- Be₂PbSiP₄ [I4̄, tetragonal]: r2SCAN+rVV10 net magnetic moment μ 0.00 μ_B/atom